Relaxed structures from a DFT study of Si2Cl6 adsorbed on Ge(100)-(2×1), with one OH and one H on each dimer, and every OH on the same side of the row

They can include metastable forms and reference structures, such as a clean host or a free molecule. Learned potentials proposed many of the starting structures, and made any amorphous part.

A slab (Cl6Ge56H24O4Si2), relaxed in r2SCAN+rVV10 with the first 32 atoms held:
92
Lattice="11.3135 0 0 0 11.3135 0 0 0 32" pbc="T T F"
H 3.679 0.85 5.012
H 9.329 0.845 5
H 4.81 1.982 5.005
H 10.466 1.981 5.005
H 0.845 3.673 5
H 6.507 3.678 5.011
H 1.98 4.81 5.005
H 7.639 4.811 5.005
H 3.673 6.502 5
H 9.335 6.507 5.012
H 4.809 7.638 5.005
H 10.467 7.639 5.005
H 0.85 9.335 5.012
H 6.502 9.33 5
H 1.982 10.467 5.005
H 7.637 10.466 5.005
Ge 2.828 0 5.94
Ge 8.485 0 5.94
Ge 0 2.828 5.94
Ge 5.657 2.828 5.94
Ge 2.828 5.657 5.94
Ge 8.485 5.657 5.94
Ge 0 8.485 5.94
Ge 5.657 8.485 5.94
Ge 1.414 1.414 7.354
Ge 7.071 1.414 7.354
Ge 4.243 4.243 7.354
Ge 9.899 4.243 7.354
Ge 1.414 7.071 7.354
Ge 7.071 7.071 7.354
Ge 4.243 9.899 7.354
Ge 9.899 9.899 7.354
Ge 11.296 0.023 8.761
Ge 2.804 2.848 8.761
Ge 8.517 2.816 8.755
Ge 0.007 5.631 8.764
Ge 5.638 5.683 8.761
Ge 2.857 8.475 8.758
Ge 8.462 8.498 8.763
Ge 5.669 11.282 8.761
Ge 4.228 1.4 10.09
Ge 7.101 4.268 10.084
Ge 9.882 7.058 10.107
Ge 1.43 9.914 10.092
Ge 9.903 1.421 10.246
Ge 1.404 4.237 10.249
Ge 4.25 7.084 10.249
Ge 7.055 9.876 10.25
Ge 5.712 2.797 11.389
Ge 0.039 8.453 11.418
Ge 2.812 0.019 11.508
Ge 8.452 5.684 11.534
Ge 11.301 2.838 11.727
Ge 2.824 5.672 11.673
Ge 8.485 11.293 11.66
Ge 5.644 8.482 11.755
Ge 4.354 4.166 12.865
Ge 9.989 9.806 12.898
Ge 7.011 1.452 12.97
Ge 9.823 4.325 13.044
Ge 1.349 7.134 13.013
Ge 1.44 1.353 13.084
Ge 4.142 9.971 13.053
Ge 7.127 7.045 13.158
Ge 3.431 2.33 14.148
Ge 6.232 4.991 14.231
Ge 5.157 0.523 14.265
Ge 8.01 3.243 14.28
Ge 10.822 6.167 14.302
Ge 9.117 8.004 14.284
Ge 2.277 8.996 14.3
Ge 0.47 10.742 14.261
H 5.519 0.269 15.732
H 8.305 2.856 15.73
O 3.32 3.262 15.733
H 11.223 5.817 15.739
H 2.604 8.614 15.748
H 4.45 4.3 15.932
O 9.061 8.857 15.864
O 11.201 11.149 15.897
O 5.286 4.905 15.977
H 10.51 10.514 16.149
Cl 5.651 8.596 16.164
H 3.03 2.796 16.526
Cl 7.865 5.899 16.491
H 8.724 8.279 16.564
Si 5.711 5.382 17.567
Si 5.786 7.682 18.011
Cl 3.739 5.04 18.309
Cl 6.688 3.979 18.691
Cl 7.498 8.299 18.937
Cl 4.233 8.395 19.117

A slab (Cl6Ge56H24O4Si2), relaxed in r2SCAN+rVV10 with the first 32 atoms held:
92
Lattice="11.3135 0 0 0 11.3135 0 0 0 32" pbc="T T F"
H 3.679 0.85 5.012
H 9.329 0.845 5
H 4.81 1.982 5.005
H 10.466 1.981 5.005
H 0.845 3.673 5
H 6.507 3.678 5.011
H 1.98 4.81 5.005
H 7.639 4.811 5.005
H 3.673 6.502 5
H 9.335 6.507 5.012
H 4.809 7.638 5.005
H 10.467 7.639 5.005
H 0.85 9.335 5.012
H 6.502 9.33 5
H 1.982 10.467 5.005
H 7.637 10.466 5.005
Ge 2.828 0 5.94
Ge 8.485 0 5.94
Ge 0 2.828 5.94
Ge 5.657 2.828 5.94
Ge 2.828 5.657 5.94
Ge 8.485 5.657 5.94
Ge 0 8.485 5.94
Ge 5.657 8.485 5.94
Ge 1.414 1.414 7.354
Ge 7.071 1.414 7.354
Ge 4.243 4.243 7.354
Ge 9.899 4.243 7.354
Ge 1.414 7.071 7.354
Ge 7.071 7.071 7.354
Ge 4.243 9.899 7.354
Ge 9.899 9.899 7.354
Ge 11.289 0.02 8.76
Ge 8.494 2.804 8.761
Ge 2.81 2.853 8.761
Ge 0.028 5.645 8.76
Ge 5.633 5.674 8.762
Ge 2.842 8.453 8.758
Ge 8.467 8.508 8.761
Ge 5.686 11.302 8.758
Ge 4.264 1.435 10.091
Ge 7.056 4.231 10.1
Ge 9.917 7.087 10.093
Ge 1.401 9.882 10.083
Ge 9.888 1.411 10.247
Ge 7.077 9.908 10.248
Ge 1.423 4.254 10.252
Ge 4.227 7.054 10.251
Ge 8.521 5.628 11.418
Ge 2.868 11.276 11.395
Ge 5.635 2.853 11.52
Ge 11.302 8.506 11.504
Ge 8.481 0.008 11.728
Ge 11.308 2.837 11.675
Ge 5.651 8.479 11.667
Ge 2.822 5.653 11.751
Ge 1.512 1.324 12.873
Ge 7.162 6.989 12.899
Ge 6.993 1.492 13.035
Ge 9.841 4.313 13.011
Ge 1.326 7.147 13.043
Ge 4.181 9.956 12.985
Ge 4.297 4.189 13.131
Ge 9.95 9.851 13.084
Ge 3.334 2.206 14.234
Ge 8.965 7.928 14.246
Ge 0.605 10.823 14.212
Ge 5.149 0.473 14.274
Ge 7.993 3.343 14.283
Ge 6.27 5.176 14.251
Ge 10.767 6.184 14.285
Ge 2.332 9.004 14.273
H 5.482 0.067 15.715
H 8.379 3 15.73
H 11.082 5.828 15.74
H 2.705 8.693 15.73
O 0.457 0.333 15.825
O 2.632 2.412 15.902
O 6.132 5.991 15.856
O 8.403 8.332 15.898
H 1.903 1.772 16.01
H 7.705 7.712 16.156
Cl 2.764 5.476 16.309
H 5.77 5.406 16.533
H 0.162 11.066 16.536
Cl 5.454 2.909 17.154
Cl 0.303 3.474 17.55
Si 2.155 4.271 17.853
Cl 3.187 0.743 18.417
Si 3.804 2.684 18.373
Cl 1.968 5.523 19.461
Cl 4.494 3.096 20.255

A slab (Cl6Ge56H24O4Si2), relaxed in r2SCAN+rVV10 with the first 32 atoms held:
92
Lattice="11.3135 0 0 0 11.3135 0 0 0 32" pbc="T T F"
H 3.679 0.85 5.012
H 9.329 0.845 5
H 4.81 1.982 5.005
H 10.466 1.981 5.005
H 0.845 3.673 5
H 6.507 3.678 5.011
H 1.98 4.81 5.005
H 7.639 4.811 5.005
H 3.673 6.502 5
H 9.335 6.507 5.012
H 4.809 7.638 5.005
H 10.467 7.639 5.005
H 0.85 9.335 5.012
H 6.502 9.33 5
H 1.982 10.467 5.005
H 7.637 10.466 5.005
Ge 2.828 0 5.94
Ge 8.485 0 5.94
Ge 0 2.828 5.94
Ge 5.657 2.828 5.94
Ge 2.828 5.657 5.94
Ge 8.485 5.657 5.94
Ge 0 8.485 5.94
Ge 5.657 8.485 5.94
Ge 1.414 1.414 7.354
Ge 7.071 1.414 7.354
Ge 4.243 4.243 7.354
Ge 9.899 4.243 7.354
Ge 1.414 7.071 7.354
Ge 7.071 7.071 7.354
Ge 4.243 9.899 7.354
Ge 9.899 9.899 7.354
Ge 11.296 0.023 8.764
Ge 2.803 2.849 8.761
Ge 8.519 2.815 8.755
Ge 0.008 5.632 8.761
Ge 5.638 5.682 8.762
Ge 2.853 8.478 8.76
Ge 8.462 8.5 8.763
Ge 5.67 11.281 8.757
Ge 4.226 1.394 10.084
Ge 7.101 4.264 10.083
Ge 9.888 7.061 10.102
Ge 1.429 9.917 10.101
Ge 1.4 4.239 10.249
Ge 4.246 7.084 10.248
Ge 7.056 9.882 10.248
Ge 9.906 1.423 10.251
Ge 5.714 2.781 11.382
Ge 0.038 8.453 11.427
Ge 2.814 0.024 11.516
Ge 8.46 5.684 11.521
Ge 11.304 2.842 11.736
Ge 2.814 5.675 11.673
Ge 5.638 8.489 11.744
Ge 8.486 11.297 11.665
Ge 4.345 4.15 12.839
Ge 9.988 9.81 12.905
Ge 7.012 1.452 12.981
Ge 9.822 4.334 13.047
Ge 1.345 7.135 13.029
Ge 1.451 1.365 13.1
Ge 7.131 7.052 13.123
Ge 4.141 9.97 13.055
Ge 3.447 2.34 14.181
Ge 6.224 5.003 14.157
Ge 5.164 0.508 14.278
Ge 8.001 3.26 14.281
Ge 10.809 6.179 14.315
Ge 9.094 8.013 14.285
Ge 2.278 9.001 14.308
Ge 0.473 10.747 14.262
H 5.535 0.209 15.738
H 8.279 2.897 15.74
O 3.358 3.293 15.755
H 11.204 5.822 15.753
H 2.606 8.632 15.756
H 4.443 4.478 15.908
O 5.263 5.082 15.881
O 8.961 8.863 15.86
O 11.204 11.159 15.899
H 10.508 10.533 16.157
Cl 5.531 8.175 16.378
H 3.003 2.842 16.529
Cl 7.816 5.96 16.526
H 8.588 8.26 16.522
Si 5.438 6.249 17.124
Cl 3.36 6.172 17.594
Cl 6.93 3.835 19.234
Si 6.289 5.776 19.26
Cl 7.807 7.036 19.774
Cl 4.879 5.937 20.722

A slab (Cl6Ge56H24O4Si2), relaxed in r2SCAN+rVV10 with the first 32 atoms held:
92
Lattice="11.3135 0 0 0 11.3135 0 0 0 32" pbc="T T F"
H 3.679 0.85 5.012
H 9.329 0.845 5
H 4.81 1.982 5.005
H 10.466 1.981 5.005
H 0.845 3.673 5
H 6.507 3.678 5.011
H 1.98 4.81 5.005
H 7.639 4.811 5.005
H 3.673 6.502 5
H 9.335 6.507 5.012
H 4.809 7.638 5.005
H 10.467 7.639 5.005
H 0.85 9.335 5.012
H 6.502 9.33 5
H 1.982 10.467 5.005
H 7.637 10.466 5.005
Ge 2.828 0 5.94
Ge 8.485 0 5.94
Ge 0 2.828 5.94
Ge 5.657 2.828 5.94
Ge 2.828 5.657 5.94
Ge 8.485 5.657 5.94
Ge 0 8.485 5.94
Ge 5.657 8.485 5.94
Ge 1.414 1.414 7.354
Ge 7.071 1.414 7.354
Ge 4.243 4.243 7.354
Ge 9.899 4.243 7.354
Ge 1.414 7.071 7.354
Ge 7.071 7.071 7.354
Ge 4.243 9.899 7.354
Ge 9.899 9.899 7.354
Ge 11.296 0.023 8.764
Ge 2.803 2.849 8.761
Ge 8.519 2.815 8.755
Ge 0.008 5.632 8.761
Ge 5.638 5.682 8.762
Ge 2.853 8.478 8.76
Ge 8.462 8.5 8.763
Ge 5.67 11.281 8.757
Ge 4.226 1.394 10.084
Ge 7.101 4.264 10.083
Ge 9.888 7.061 10.102
Ge 1.429 9.917 10.101
Ge 1.4 4.239 10.249
Ge 4.246 7.084 10.248
Ge 7.055 9.882 10.249
Ge 9.906 1.423 10.251
Ge 5.714 2.781 11.382
Ge 0.038 8.453 11.427
Ge 2.814 0.024 11.516
Ge 8.46 5.684 11.521
Ge 11.304 2.842 11.736
Ge 2.814 5.675 11.673
Ge 5.638 8.489 11.744
Ge 8.486 11.297 11.665
Ge 4.345 4.15 12.838
Ge 9.988 9.81 12.905
Ge 7.012 1.452 12.981
Ge 9.822 4.335 13.047
Ge 1.345 7.136 13.029
Ge 1.451 1.365 13.1
Ge 7.131 7.052 13.123
Ge 4.141 9.97 13.055
Ge 3.447 2.34 14.181
Ge 6.223 5.002 14.157
Ge 5.164 0.508 14.278
Ge 8.001 3.26 14.281
Ge 10.808 6.179 14.315
Ge 9.094 8.013 14.285
Ge 2.277 9.002 14.308
Ge 0.472 10.748 14.261
H 5.535 0.209 15.738
H 8.28 2.898 15.74
O 3.357 3.294 15.755
H 11.203 5.822 15.753
H 2.603 8.634 15.756
H 4.442 4.479 15.908
O 5.263 5.082 15.881
O 8.961 8.863 15.86
O 11.203 11.16 15.899
H 10.508 10.534 16.157
Cl 5.528 8.177 16.359
H 3.001 2.843 16.528
Cl 7.812 5.961 16.528
H 8.587 8.261 16.522
Si 5.434 6.256 17.118
Cl 3.355 6.18 17.582
Cl 6.926 3.875 19.268
Si 6.279 5.814 19.262
Cl 7.792 7.086 19.759
Cl 4.865 5.995 20.718

A slab (Cl6Ge56H24O4Si2), relaxed in r2SCAN+rVV10 with the first 32 atoms held:
92
Lattice="11.3135 0 0 0 11.3135 0 0 0 32" pbc="T T F"
H 3.679 0.85 5.012
H 9.329 0.845 5
H 4.81 1.982 5.005
H 10.466 1.981 5.005
H 0.845 3.673 5
H 6.507 3.678 5.011
H 1.98 4.81 5.005
H 7.639 4.811 5.005
H 3.673 6.502 5
H 9.335 6.507 5.012
H 4.809 7.638 5.005
H 10.467 7.639 5.005
H 0.85 9.335 5.012
H 6.502 9.33 5
H 1.982 10.467 5.005
H 7.637 10.466 5.005
Ge 2.828 0 5.94
Ge 8.485 0 5.94
Ge 0 2.828 5.94
Ge 5.657 2.828 5.94
Ge 2.828 5.657 5.94
Ge 8.485 5.657 5.94
Ge 0 8.485 5.94
Ge 5.657 8.485 5.94
Ge 1.414 1.414 7.354
Ge 7.071 1.414 7.354
Ge 4.243 4.243 7.354
Ge 9.899 4.243 7.354
Ge 1.414 7.071 7.354
Ge 7.071 7.071 7.354
Ge 4.243 9.899 7.354
Ge 9.899 9.899 7.354
Ge 11.296 0.023 8.764
Ge 2.803 2.85 8.761
Ge 8.518 2.815 8.755
Ge 0.008 5.633 8.76
Ge 5.637 5.682 8.762
Ge 2.853 8.479 8.76
Ge 8.461 8.5 8.763
Ge 5.67 11.281 8.757
Ge 4.226 1.395 10.084
Ge 7.101 4.264 10.083
Ge 9.889 7.062 10.101
Ge 1.429 9.917 10.101
Ge 1.401 4.24 10.248
Ge 4.246 7.085 10.248
Ge 7.054 9.882 10.249
Ge 9.906 1.424 10.251
Ge 5.713 2.782 11.383
Ge 0.038 8.454 11.427
Ge 2.814 0.026 11.516
Ge 8.461 5.685 11.519
Ge 11.304 2.844 11.735
Ge 2.814 5.677 11.674
Ge 5.638 8.49 11.746
Ge 8.485 11.298 11.664
Ge 4.344 4.15 12.84
Ge 9.987 9.811 12.903
Ge 7.011 1.452 12.982
Ge 9.823 4.336 13.045
Ge 1.345 7.138 13.029
Ge 1.451 1.368 13.099
Ge 7.133 7.052 13.123
Ge 4.14 9.972 13.055
Ge 3.445 2.343 14.184
Ge 6.225 5.002 14.154
Ge 5.162 0.511 14.279
Ge 8.003 3.261 14.279
Ge 10.809 6.18 14.315
Ge 9.095 8.015 14.286
Ge 2.274 9.006 14.307
Ge 0.47 10.751 14.258
H 5.534 0.211 15.739
H 8.282 2.9 15.739
O 3.354 3.297 15.757
H 11.204 5.822 15.752
H 2.595 8.641 15.757
H 4.448 4.497 15.915
O 5.275 5.087 15.886
O 8.966 8.867 15.86
O 11.2 11.162 15.896
H 10.507 10.534 16.154
Cl 5.527 8.194 16.256
H 2.987 2.848 16.526
Cl 7.81 5.971 16.534
H 8.595 8.268 16.526
Si 5.44 6.302 17.088
Cl 3.358 6.22 17.544
Si 6.27 6.041 19.268
Cl 6.939 4.122 19.462
Cl 7.768 7.373 19.651
Cl 4.846 6.349 20.691
